DFT-PBEsol gives a 6-atom Sn cluster on monolayer MoTe2 (lowest form found, unreacted with the surface) (remark: the same calculation in r2SCAN+rVV10 missed its lab check) an E$_b$ = [n E$_{adatom}$/slab − E$_{cluster}$/slab − (n − 1) E$_{slab}$]/n of 1.71 eV, an adatom detachment energy (one atom, final state an isolated adatom) of 2.44 eV, a splitting energy into 4-atom + 2-atom adsorbed clusters of 2.72 eV and a splitting energy into 3-atom + 3-atom adsorbed clusters of 2.71 eV.
ωB97M-V/SMD//B3LYP-D4 predicts that the aqueous oxidation of the Si-Si bond of Si(OH)3-Si(OH)3 (a cluster model of silicon) by peracetic acid (3 further explicit waters, etchant at 1 mol/L, multistep oxidation) (remark: this method missed its lab check) has a gas-phase electronic component of the free-energy barrier at 25 °C of -2.0 kJ mol⁻¹, an implicit-solvent correction to the activation free energy at 25 °C of 13.3 kJ mol⁻¹, a zero-point correction to the Gibbs free energy barrier at 25 °C of 11.9 kJ mol⁻¹, a thermal enthalpy contribution to the Gibbs free energy of activation at 25 °C of -7.2 kJ mol⁻¹ and a ΔG‡ − ΔH‡ at 25 °C (entropic term, −TΔS‡) of 71.3 kJ mol⁻¹.
rev-vdW-DF2//r2SCAN+rVV10 predicts that the reaction O-H* + Si(OMe)4 + H2O → O-Si(OMe)3* + MeOH + H2O (first ligand exchange) on α-cristobalite SiO$_2$(101) with a single-silanol density of 4.9 nm⁻² (1.63 nm² cell) (remark: r2SCAN+rVV10 missed its lab check on barriers; the saddle covers only part of the step) has an activation energy from the adsorbed state of 1.13 eV, a saddle-point energy relative to the reactant asymptote of -0.62 eV and a reverse barrier height measured from the adsorbed product state of 1.05 eV.
optB88-vdW//rev-vdW-DF2 predicts that hydrogen transfer from adsorbed CHCCHC to the Si-terminated HfSi(210) surface (b < c < a setting) to form adsorbed CCHCC (remark: the same calculation in rev-vdW-DF2 missed its lab check) has a forward activation barrier from the adsorbed reactant of 1.18 eV.
PBEsol on rescaled r2SCAN geometries predicts that P bound to the Si vacancy in titanium disilicide (space group Cmcm, no. 63) (the lowest of the inequivalent Si sites, P next to 2 Si and 6 Ti, including the vacancy's formation, P taken from P2 gas, removed Si referred to the pure element) (remark: not checked against measurements) has an E$_{sol}$ (no ZPE) of -1.21 eV and a solution energy including r2SCAN zero-point energy of -1.18 eV.
RPBE//rev-vdW-DF2 gives F loss from TaF$_5$* to give TaF$_4$* and F* on the Si-terminated (10$\bar{1}$2) facet of TaSi$_2$ already carrying 6.5 I adatoms per nm² (1.53 nm² cell) (remark: the surface itself rearranges; an adsorbed state may be short-lived; the search may have missed a lower arrangement of the layer; the reactant is unbound in this method, so this means little) a forward activation barrier from the adsorbed reactant of 1.96 eV.
hybrid DFT (HSE06) gives a defect pair of an Al atom occupying a Zr lattice site and a W atom occupying a Hf lattice site (AlZr–WHf) in ordered Hf$_{0.5}$Zr$_{0.5}$O$_2$ (space group Pc, no. 7) (polar orthorhombic phase, Hf and Zr in alternate (001) planes, charge -2, spin 3/2, about C1 symmetry, nucleus: Zr with 7 O at 2.05 to 2.24 Å, 3.42 Å from the atom with the most spin) (remark: hardly checked against measurements for such a metal; the isotropic part is numerically unsure by about 3 MHz; the isotropic part lacks core polarization) a smallest-magnitude principal value of the ⁹¹Zr hyperfine tensor of -5.10 MHz, a zirconium-91 principal hyperfine coupling (intermediate in magnitude) of -5.74 MHz and a zirconium-91 principal hyperfine coupling (largest in magnitude) of -6.20 MHz.
DFT (LDA) predicts that wurtzite GaN with Sr on 25% of the cation sites and Zr on 25% of the cation sites (stress-free, one quasi-random Ga24Sr12Zr12N48 cell, lowest unconstrained path found for polarization reversal in 48 formula units) (remark: not checked against measurements) has a switching barrier E$_b$ of 26.9 meV per formula unit.
hybrid DFT (HSE06) predicts that a F substitutional (FTe) in trigonal tellurium (with the pure elements as reservoirs) (remark: an unsure finite-size correction; not checked against measurements) has an E$_{form}$ (E$_F$ at midgap) of -1.54 eV.
DFT (r2SCAN) predicts that an O atom (bonded to 3 Ga at 1.82 to 2.06 Å) in amorphous Ga$_2$O$_3$ (defect-free, quenched sample 8) (remark: such values missed their lab check; a learned potential made the glass) has a C_Q (e²qQ/h) of ¹⁷O of 6.17 MHz and an EFG asymmetry parameter η of 0.35.
DFT-PBEsol predicts that the band of the rock of CH3 bonded to Si (the higher in wavenumber of 2 such; 2 modes per cell) at the reacting site after the step N-H* + SiMe3(NMe2) → N-SiMe2(NMe2)* + CH4 on (0001) face of beta-Si$_3$N$_4$ carrying 6.0 NH$_2$ sites and 6.0 NH sites per nm² (1.5 nm² cell) (remark: such values missed their lab check in r2SCAN+rVV10; the product may have lower forms) has an ω$_{harm}$ (intensity-weighted mean) of 823 cm^-1.
PBEsol on r2SCAN+rVV10 geometries predicts that a shorted Hf$_{0.5}$Zr$_{0.5}$O$_2$-based FeCAP (Pca21 phase, (111) orientation) with Rh(111) electrodes (6 cation planes thick, ordered alloy, fcc Rh strained to fit the film, abrupt single-domain model, polarization counted from cubic fluorite, polarized from bottom to top, with one O vacancy just under cation plane 3 from the bottom (by its place in the cubic fluorite), on a site that is threefold in the bulk, one per 45 Å², neutral cell) (remark: not checked against measurements; includes a local reversal of the film's polarization; the defect may be spread over several sites; includes a change in the film far from the defect; includes a slide or shear of the stack; includes the electrode's rearranging) has an uncorrected energy cost of creating a vacancy, taking O$_2$ at 0 K as the reference state of 4.33 eV.
DFT (r2SCAN) predicts that an In atom (bonded to 6 O at 2.10 to 2.30 Å) in amorphous indium gallium oxide with an atomic In:Ga ratio of 2:1 (defect-free, quenched sample 8) (remark: such values missed their lab check, which had only other elements; a learned potential made the glass) has a ¹¹⁵In quadrupole coupling C_Q (eQV_zz/h) of 232 MHz and an EFG asymmetry parameter η of 0.75.
r2SCAN+rVV10 gives the band of the wag of GeH2 bonded to Ge (mixed with the wag of H bonded to Ge and Si; the higher in wavenumber of 2 such; one mode per cell) at the reacting site after the step Ge2H6(g) → Ge2H5* + H* (at the two atoms of one dimer (bare Si and bare Ge)) on pristine Si(001)(2×1) (2.4 nm² cell) (remark: the product may have lower forms) a wave number (harmonic) of 734 cm^-1 and a harmonic freq. (deuterated, H → D) of 525 cm^-1.
DFT (r2SCAN) predicts that wurtzite-type GaN with indium substituted on 8.33% of the cation sites ((0001) film at -1% biaxial strain, one quasi-random Ga44In4N48 cell, uniform polarization reversal through the layered hexagonal structure) (remark: not checked against measurements) has a switching barrier E$_b$ of 604.2 meV per formula unit, a relative energy of the reversed state (initial state = 0, dopants not redistributed) of 0.0 meV per formula unit and a P$_s$ = ΔP/2 along the c axis of 134.7 μC/cm2.
LAK on r2SCAN geometries predicts that an In atom (bonded to 6 O and 1 H; to 6 O without the defect; 2.37 Å from the defect) at interstitial H (charge -1; as H on metal; nearest metals Ga at 1.6 Å, In at 2.4 Å, In at 3.1 Å, In at 3.3 Å and Ga at 3.6 Å) in amorphous indium gallium oxide with an atomic In:Ga ratio of 3:1 (remark: such values missed their lab check, which had only other elements; a learned potential made the glass; usually not the lowest form at this charge; includes a lasting rearrangement of the glass) has a ¹¹⁵In quadrupole coupling C_Q (eQV_zz/h) of -282 MHz.
PBEsol (partly with r2SCAN force constants) + T-matrix and Boltzmann transport gives interstitial Al in zinc-blende GaP (space group F-43m) (charge +1, no free-carrier scattering, 1e20 defects/cm³) (remark: the same calculation in r2SCAN missed its lab check on dopants that give free carriers; the defect's scattering is probably a little low) a mean inverse phonon lifetime at 0.5 THz from defect-induced force-constant changes alone of 0.022 ns⁻¹, a mean inverse phonon lifetime at 1 THz from defect-induced force-constant changes alone of 0.49 ns⁻¹, a mean inverse phonon lifetime at 1.5 THz from defect-induced force-constant changes alone of 6.7 ns⁻¹, a mean inverse phonon lifetime at 2 THz from defect-induced force-constant changes alone of 120 ns⁻¹ and a mean inverse phonon lifetime at 3 THz from defect-induced force-constant changes alone of 85 ns⁻¹.
r2SCAN+rVV10//rev-vdW-DF2 gives the bond-breaking step that turns adsorbed SiICH2CHCH2 into adsorbed SiCH2CHCH2 plus iodine adatom on Co/Si-terminated CoSi2(110) (remark: the same calculation in rev-vdW-DF2 missed its lab check; the surface itself rearranges) a forward activation barrier from the adsorbed reactant of 0.42 eV.
DFT (r2SCAN) gives an O atom (bonded to 1 Ga and 3 Zn; 3.92 Å from the defect) at interstitial H (charge -1; as a hydroxyl; nearest metals Zn at 2.5 Å, Zn at 2.6 Å, Zn at 2.7 Å, Zn at 2.8 Å and Zn at 2.9 Å) in amorphous gallium zinc oxide with an atomic Ga:Zn ratio of 1:5 (remark: such values missed their lab check; a learned potential made the glass; metals trap two of the electrons, and in HSE06 such forms are almost never as stable as charge +1; includes a lasting rearrangement of the glass) a C_Q (e²qQ/h) of ¹⁷O of 3.37 MHz and an EFG asymmetry parameter η of 0.87.
ωB97M-V//ωB97X-D3(BJ) predicts that the gas-phase redistribution reaction AlH(C$_2$H$_5$)$_2$ + AlH$_3$ → 2 AlH$_2$(C$_2$H$_5$) (remark: not checked against measurements) has a ΔH of reaction at 298 K of 0.1 kJ mol⁻¹, a Gibbs free energy change for the reaction at 100 °C and 1 bar of -9.9 kJ mol⁻¹, a Gibbs free energy change for the reaction at 200 °C and 1 bar of -13.0 kJ mol⁻¹, a Gibbs free energy change for the reaction at 300 °C and 1 bar of -16.2 kJ mol⁻¹ and a Gibbs free energy change for the reaction at 400 °C and 1 bar of -19.5 kJ mol⁻¹.
harmonic transition-state theory on rev-vdW-DF2 predicts that the reaction (CH3)2NNH2* → N(CH3)2* + NH2* on Mo(110) precovered with 1.7 C6H6 per nm² (1.75 nm² cell) (remark: this method missed its lab check on clean surfaces' barriers; any barrier to entering the layer is left out; may be too fast, as any rise to the separated fragments isn't counted) has a log10 of the unblocked reaction probability per gas-surface encounter at 300 °C (no blocking by the layer) of 0.0.
r2SCAN+rVV10 gives the ligand transfer O* + MoF6 → O-MoF5* + F*, which hands F to a top Al atom (originally bonded to 3 O) on bare amorphous Al2O3 (1.11 nm² cell) (remark: one patch of a glass that a learned potential made) a F-Al separation at the saddle point (bond formed in the reaction) of 1.69 Å, a Mo-O separation at the saddle point (bond formed in the reaction) of 1.84 Å, an interatomic Mo-F distance in the activated complex (bond cleaved by the reaction) of 2.60 Å and a lower bound on the imaginary frequency of the transition state of 94 cm^-1.
DD-PBE0 on HSE06 geometries predicts that a defect pair of a Ge substitutional and an O substitutional (GeC–OC) in cubic diamond (carbon) (charge +1, spin 1/2, about Cs symmetry) has a total carbon spin population of 0.90 electrons, a total germanium spin population of 0.01 electrons and a total oxygen spin population of 0.09 electrons.
TASK predicts that a near-interfacial V_O defect (neighbor substitution: 2 Hf → 2 La) in the all-amorphous HfO$_2$/SiO$_2$ heterostructure (2.7 Å into the amorphous HfO2 from interface 1) (remark: one site in one model; a metastable level in HSE06; the glass itself may hold the carrier; includes a wider rearrangement of the stack; the same calculation in HSE06 missed its lab check) has a trap energy E$_T$ − E$_V$ for the +1/0 transition, with respect to the a-HfO$_2$ valence band of 0.29 eV.
DFT (r2SCAN) gives an O atom (neighbours Ga at 1.86 Å (which has 4 O), Ga at 1.88 Å (4 O), Zn at 2.00 Å (3 O); 3.09 Å from the defect) at an O vacancy holding one H (charge 0; as H on metal; the missing O was bonded to 1 Ga and 2 Zn; nearest metals Zn at 1.8 Å, Ga at 1.9 Å, Zn at 2.0 Å, Zn at 2.7 Å and Zn at 3.3 Å) in amorphous InGaZnO$_4$ (remark: a learned potential made the glass; it may ionize in a larger cell; this form is never the stable one in HSE06) a local s spin magnetization inside the PAW sphere of 0.004 electrons and a spin-up minus spin-down p occupancy of the atom's PAW sphere of 0.039 electrons.
rev-vdW-DF2 gives the reaction Si(CH3)3(OCH(CH2N(CH3)2)(CH3))* → dmap* + Si(CH3)3* on Ni(111) (dmap: 1-dimethylamino-2-propoxide) a TS O···Si distance (bond cleavage) of 2.02 Å, a ν‡ (magnitude of the imaginary frequency, fixed slab) of 72 cm^-1, a Bader charge on the adsorbate in the transition state (net) of -0.17 e and a ΔE$_{ZPE}$‡ for the forward reaction of -0.04 eV.
PBEsol on r2SCAN geometries gives a Cr substitutional (CrTi) in titanium (space group P6$_3$/mmc, no. 194) a μ(Cr) of 2.22 Bohr magnetons.
harmonic transition-state theory on optB88-vdW//rev-vdW-DF2 gives the reaction Rh(hfac)(CO)2* + O* → Rh(CF3C(O)CC(CF3)O)(CO)2* + OH* on Rh(100) (hfac: hexafluoroacetylacetonate) (remark: the same calculation in rev-vdW-DF2 missed its lab check on barriers; the barrier may be too low, as DFT didn't follow the whole path) a log10 of the forward rate constant in s⁻¹ at 200 °C, per site at unit coverages of 0.7, a log10 of the forward rate constant in s⁻¹ at 300 °C, per site at unit coverages of 2.8, a log10 of the forward rate constant in s⁻¹ at 400 °C, per site at unit coverages of 4.2 and a log10 of the reverse rate coefficient in s⁻¹ per surface site at 300 °C, for unit coverages of the reacting species of 4.9.
optB88-vdW//rev-vdW-DF2 gives the reaction Rh(Cp)* → Rh(cyclo[CCHCHCHCH])* + H* on Si-terminated MnP-type RhSi(011) (axes b < a < c) precovered with 15.2 Si per nm² (1.58 nm² cell) (remark: the same calculation in rev-vdW-DF2 missed its lab check on clean surfaces' barriers; the surface itself rearranges; it binds differently on the clean surface) a ΔE$_{TS}$ relative to the clean surface (gas-phase reference for both) of -0.43 eV.
r2SCAN with a full core hole predicts that an O atom (of a hydroxyl; neighbours Zn at 2.07 Å (which has 4 O), Zn at 2.07 Å (4 O), Zn at 2.07 Å (4 O); H at 0.987 Å; 0.99 Å from the defect) at interstitial H (charge +1; as a hydroxyl; nearest metals Zn at 2.3 Å, Zn at 2.3 Å, Zn at 2.6 Å, Zn at 2.9 Å and In at 3.0 Å) in amorphous indium zinc oxide with an atomic In:Zn ratio of 1:1 (1 eV broadening, energy scale calibrated to ZnO's measured peak) (remark: such values missed their lab check; a learned potential made the glass) has an O K-edge onset energy (σ = 0.25 Mb) of 533.68 eV, a center of gravity of the O K-edge absorption from 528 to 548 eV of 539.36 eV, an oxygen K-edge absorption peak energy (1st of 2 peaks) of 538.0 eV and an energy of the 2nd of 2 peaks in the O K-edge XANES of 544.0 eV.
DFT (r2SCAN) gives Ca on Hf's site next to Si on Hf's site in monoclinic HfO2 (space group P21/c) (charge -2, atom: Si with 4 O at 1.62 to 1.72 Å, part of the defect) a ground-state partial charge on silicon from Bader analysis of 3.16 e.
r2SCAN+rVV10 gives the ligand transfer F* + AlH(CH3)2 → H* + AlF(CH3)2, which hands H to a top La atom (originally bonded to 9 F) on LaF3(0001) (1.33 nm² cell) a change in zero-point energy on adsorption, before reaction of 0.07 eV.